bond scission of adsorbed MoHO<sub>2</sub>Cl that gives MoO<sub>2</sub>Cl* and H* on molybdenum (110) by harmonic transition-state theory on rev-vdW-DF2 (remark: this method missed its lab check on barriers; the barrier may be too low, as DFT didn't follow the whole path) -> log10(k<sub>1</sub>/s⁻¹), forward step, T = 200 °C 8.4, log10(k<sub>1</sub>/s⁻¹), forward step, T = 300 °C 9.1, log10(k<sub>1</sub>/s⁻¹), forward step, T = 400 °C 9.7, log10 k<sub>b</sub> (s⁻¹ per site, unit coverages) at 300 °C 7.5
the reaction NH3* → NH2* + H* on Ru(0001) precovered with 1.3 chd per nm², 1.59 nm² cell, chd: 1,3-cyclohexadiene by harmonic transition-state theory on optB88-vdW//rev-vdW-DF2 (remark: the same calculation in rev-vdW-DF2 missed its lab check on clean surfaces' barriers; the search may have missed a lower arrangement of the layer) -> log10(k<sub>1</sub>/s⁻¹), forward step, T = 200 °C 2.4, log10(k<sub>1</sub>/s⁻¹), forward step, T = 300 °C 4.2, log10(k<sub>1</sub>/s⁻¹), forward step, T = 400 °C 5.5, log10 k<sub>b</sub> (s⁻¹ per site, unit coverages) at 300 °C 2.3